Formula & Space group & Functional & Small-sphere absorption in water over the 400–700 nm range [μm²/μm³] & Small-sphere absorption in water over the 700–1350 nm range [μm²/μm³] \\
\hline
Ga6InZn6 & Immm & DFT-r2SCAN & 3.3 & 0.91 \\
CuNi2La & R3m & DFT-r2SCAN & 16 & 5.4 \\
Co2ScGe & Fm-3m & DFT-r2SCAN & 12 & 5.5 \\
La3Ag3In8 & Immm & DFT-r2SCAN & 13 & 3.6 \\
GaZn3Ca2Ge4 & P-4m2 & DFT-r2SCAN & 11 & 4.9 \\
PtO5P & C2/c & DFT-r2SCAN & 4.2 & 13 \\
Ru5Zr2SiB2 & P4/mbm & DFT-r2SCAN & 7.8 & 4.6 \\
Hf5Ge3B & P63/mcm & DFT-r2SCAN & 10 & 6.4 \\
Zn2Pt9Hf & P4/mmm & DFT-r2SCAN & 9.6 & 5.0 \\
MgPd2In2 & P4/mbm & DFT-r2SCAN & 14 & 4.6 \\
GaPd6Ge & P4/mmm & DFT-r2SCAN & 11 & 2.7 \\
Pt2MgY2 & P4/mbm & DFT-r2SCAN & 21 & 5.2 \\
Ga2In3Mg2 & P-1 & DFT-r2SCAN & 6.9 & 2.3 \\
Al2Au4AgY & R-3m & DFT-r2SCAN & 24 & 3.0 \\
Sr2MgGa3Ge4 & P-4m2 & DFT-r2SCAN & 11 & 5.6 \\
CuIrZr4 & I422 & DFT-r2SCAN & 15 & 4.2 \\
Pt6Rh5Nb & Immm & DFT-r2SCAN & 8.6 & 2.3 \\
Zr2SiAsS2 & P-4m2 & DFT-r2SCAN & 12 & 7.0 \\
PrZn3 & Pnma & DFT-r2SCAN & 13 & 5.1 \\
Cu2Pt5Pd5 & C2/m & DFT-r2SCAN & 14 & 2.5 \\
Sr2NiGe3 & Pmm2 & DFT-r2SCAN & 15 & 5.3 \\
Zn2AuRh & P4/mmm & DFT-r2SCAN & 15 & 6.0 \\
Pt5Mg2Sb & Pbam & DFT-r2SCAN & 14 & 2.9 \\
IrScSrO6 & P312 & DFT-r2SCAN & 25 & 1.8 \\